First-principles data

Sc2C(01-11) on NdNbO4(110)
functional: r2SCAN+rVV10
minimum interfacial distance: 2.05 Å
interface dipole (ID): 1.76 eV